* NiSi(010) (clean surface, Pnma indexing, b = shortest axis), surface Ni atom (bonded to 4 Si, and to C and Zn of the adsorbate; 0.2 Å above the adsorbate-free surface's top heavy atom) beside reacted ZnEt2 (split into C2H5Zn (on Ni and Si) and C2H5 (on Si)), coverage 0.44 per nm²: PBEsol ΔSCF on r²SCAN+rVV10 geometries (remark: its lab check passed, but had no case like this; the thin slab distorts; the surface is metastable, as it has a lower form; other products may be lower) Ni 2p3/2 chemical shift referenced to the substrate's own Ni 2p3/2 line -0.76 eV